Within transition-state theory on rev-vdW-DF2//r²SCAN+rVV10, the reaction O-H* + HfCp2Me2 → O-Hf(C5H5)2Me* + CH4 (HfCp2Me2 = bis(cyclopentadienyl)dimethylhafnium) at a full inhibitor layer of butylphosphonic acid (bound by BuPO3H2 + OH* → PC4H10O3* + H2O; 3.4 per nm²) on amorphous SiO2 with 4.1 OH per 100 Å² of surface (cell footprint 1.45 nm², gas pressure set to 10 Pa) (remark: not checked against measurements; from a constrained structure, not a true saddle; one patch of a glass that a learned potential made; the slab has a lower form; with estimated vibrations) is found to have a log10 of the rate constant of the reaction from the adsorbed state in s⁻¹ (250 °C) of -21.8.
Within transition-state theory on HSE06-D3(BJ)//r²SCAN+rVV10, the reaction Mo(CO)6 → Mo(CO)5* + CO at a full inhibitor layer of 1-octanethiol (bound by OctSH + OH* → C8H17S* + H2O; 4.5 per nm²), less one molecule per cell, on amorphous Al2O3 with 7.2 OH per 100 Å² of surface (cell footprint 1.11 nm², gas pressure set to 10 Pa) (remark: not checked against measurements; from a constrained structure, not a true saddle; one patch of a glass that a learned potential made; the slab has a lower form; with estimated vibrations) is found to have a log10 of the rate constant of the reaction from the adsorbed state in s⁻¹ (250 °C) of -32.8.
The reaction EtSH → SEt* + H* (by S-H scission; EtSH = ethanethiol) on amorphous HfO2 with 6.7 OH per nm² (1.19 nm² cell, gas at 10 Pa) was studied in transition-state theory on HSE06-D3(BJ)//r²SCAN+rVV10 (remark: r2SCAN+rVV10 missed its lab check on sticking probabilities; one patch of a glass that a learned potential made; other bonds change too; with estimated vibrations), where its log10 of the rate constant of the reaction from the adsorbed state in s⁻¹ (250 °C) equals 9.2.
The reaction N-H* + HfI4 → N-HfI3* + HI at a full inhibitor layer of acetylacetone (enol) (bound by Hacac + NH2* → C5H7O2* + NH3; 3.4 per nm²) on amorphous Si3N4 with 4.3 NH2 and 4.3 NH per nm² (1.16 nm² cell, gas at 10 Pa) was studied in transition-state theory on HSE06-D3(BJ)//r²SCAN+rVV10 (remark: not checked against measurements; from a constrained structure, not a true saddle; its edge-sharing tetrahedra may be unusually reactive; one patch of a glass that a learned potential made; other bonds change too; the slab has a lower form; with estimated vibrations), where its log10 of the rate constant of the reaction from the adsorbed state in s⁻¹ (250 °C) equals -42.0.
The reaction HfCp(NMe2)3 → Hf(C5H5)(NMe2)2* + NMe2* (HfCp(NMe2)3 = (cyclopentadienyl)tris(dimethylamido)hafnium) at a full inhibitor layer of hexanethiol (bound by HexSH → C6H13S* + ½ H2; 6.1 per nm²) on clean (111) surface of copper (cell footprint 1.48 nm², gas pressure set to 10 Pa) was studied in transition-state theory on rev-vdW-DF2//r²SCAN+rVV10 (remark: not checked against measurements; a surface atom is drawn up, over an unknown barrier; from a constrained structure, not a true saddle; its electronic state is in doubt; with estimated vibrations), where its log10 of the rate constant of the reaction from the adsorbed state in s⁻¹ (250 °C) equals -27.5.
Within transition-state theory on rev-vdW-DF2//r²SCAN+rVV10, the reaction phenol → C6H5O* + H* (by C-H scission) on clean (0001) surface of ruthenium (cell footprint 1.01 nm², gas pressure set to 10 Pa) (remark: this method missed its lab check on sticking probabilities; with estimated vibrations) is found to have a log10 of the rate constant of the reaction from the adsorbed state in s⁻¹ (250 °C) of 6.4.
Within transition-state theory on optB88-vdW//r²SCAN+rVV10, the reaction [C5H7O2]* + Ru(EtCp)2 → EtCp* + [C5H7O2]Ru(EtCp)* (Ru(EtCp)2 = bis(ethylcyclopentadienyl)ruthenium) at a full inhibitor layer of acetylacetone (enol) (bound by Hacac + OH* → C5H7O2* + H2O; 2.8 per nm²) on Cu2O(100) model of the Cu native oxide, with 5.6 bridging OH sites per nm² (cell footprint 1.43 nm², gas pressure set to 10 Pa) (remark: not checked against measurements; from a constrained structure, not a true saddle; the constraint may raise the top; with estimated vibrations) is found to have a log10 of the rate constant of the reaction from the adsorbed state in s⁻¹ (250 °C) of -17.4.
Within transition-state theory on optB88-vdW//r²SCAN+rVV10, the reaction Mo(NtBu)2(NMe2)2 → Mo(NtBu)(NMe2)2* + NtBu* (Mo(NtBu)2(NMe2)2 = bis(tert-butylimido)bis(dimethylamido)molybdenum) at a full inhibitor layer of butanal (bound by butanal → C4H7O* + ½ H2; 5.9 per nm²), less one molecule per cell, on bare Mo(110) (1.54 nm² cell, gas at 10 Pa) (remark: not checked against measurements; a structure isn't fully relaxed; a surface atom is drawn up, over an unknown barrier; from a constrained structure, not a true saddle; its electronic state is in doubt; with estimated vibrations) is found to have a log10 of the rate constant of the reaction from the adsorbed state in s⁻¹ (250 °C) of -52.4.
Within transition-state theory on rev-vdW-DF2//r²SCAN+rVV10, the reaction O-H* + Ru(EtCp)2 → O-Ru(EtCp)* + EtCpH (Ru(EtCp)2 = bis(ethylcyclopentadienyl)ruthenium) at a full inhibitor layer of butanethiol (bound by BuSH + OH* → C4H9S* + H2O; 2.7 per nm²), less one molecule per cell, on amorphous TiO2 with 4.1 OH per 100 Å² of surface (cell footprint 1.46 nm², gas pressure set to 10 Pa) (remark: not checked against measurements; one patch of a glass that a learned potential made; with estimated vibrations) is found to have a log10 of the rate constant of the reaction from the adsorbed state in s⁻¹ (250 °C) of -6.4.
Within transition-state theory on optB88-vdW//r²SCAN+rVV10, the reaction SiH(NMe2)3 → SiH(NMe2)2* + NMe2* (SiH(NMe2)3 = tris(dimethylamino)silane) on clean (110) surface of tungsten (cell footprint 1.13 nm², gas pressure set to 10 Pa) (remark: r2SCAN+rVV10 missed its lab check on sticking probabilities; with estimated vibrations) is found to have a log10 of the rate constant of the reaction from the adsorbed state in s⁻¹ (250 °C) of 11.3.
The reaction [C4H9S]* + Hf(NMe2)4 → NMe2* + [C4H9S]Hf(NMe2)3 (Hf(NMe2)4 = tetrakis(dimethylamido)hafnium) at a full inhibitor layer of butanethiol (bound by BuSH → C4H9S* + H*; 5.1 per nm²) on clean C54-TiSi2(001) (cell footprint 1.57 nm², gas pressure set to 10 Pa) was studied in transition-state theory on optB88-vdW//r²SCAN+rVV10 (remark: not checked against measurements; from a constrained structure, not a true saddle; the slab has a lower form; with estimated vibrations), where its log10 of the rate constant of the reaction from the adsorbed state in s⁻¹ (250 °C) equals -35.5.